Computed values

[PBE+D3] SnSSe [P2_1/m, #11], atomically thin sheet, 2 layers: ionization energy = 6.35 eV